| Formula | Symmetry | Theory | Hole effective mass mh* harmonically averaged over directions [mₑ] |
|---|---|---|---|
| BaSrSnS4 | No. 11 | GGA-PBEsol | 0.547 |